Calculated properties

We ran r2SCAN+rVV10 on the band of the bend of OH bonded to two Hf (mixed with the skeletal bend at OH bonded to two Hf; antisymmetric Hf-O stretch of OH bonded to two Hf; the 5th highest in wavenumber of 5 such; one mode per cell) at the reacting site after the step O-H* + HfCl4 → O-HfCl3* + HCl on hydroxyl-covered monoclinic HfO2(001) with 7.6 bridged OH groups per nm² (1.1 nm² cell) (remark: the product may have lower forms; less sure, as it couples to atoms that were held) and found that its contrib. of named motion to band is 24 %.
We ran r2SCAN+rVV10 on the band of the rock of SiH3 bonded to C (mixed with the motion of the slab's own bonds; skeletal bend at C bonded to four Si; the lower in wavenumber of 2 such; one mode per cell) at the reacting site after the step SiH4(g) → SiH3* + H* (at the two atoms of one dimer (bare Si and bare C)) on clean Si(001)-(2×1) surface (2.4 nm² cell) (remark: the structure has an imaginary mode, so may not be a minimum; the product may have lower forms) and found that its contrib. of named motion to band is 23 %.
When the band of the wag of SiH2 bonded to two O (mixed with the bend of OH bonded to Si; antisymmetric Si-O stretch of O bonded to two Si; one mode per cell) at the reacting site after the step O-H* + O-SiH3* → (O)2SiH2* + H2 (earlier: SiH3(NiPr2) binds at O-H and loses NiPr2 as HNiPr2) on amorphous SiO2 with 4.1 OH per nm² (1.5 nm² cell) is calculated with r2SCAN+rVV10 (remark: one small patch, and a learned potential made the glass; the product may have lower forms), the contrib. of named motion to band is 28 %.
When the band of the twist of CH2 bonded to C and N (3 modes per cell) at the reacting site after the step N-H* + Hf(NEtMe)4 → N-Hf(NEtMe)3* + HNEtMe on β-Si3N4(0001) with 6.0 NH2 and 6.0 NH per nm² (1.5 nm² cell) is calculated with r2SCAN+rVV10 (remark: the product may have lower forms), the contrib. of named motion to band is 66 %.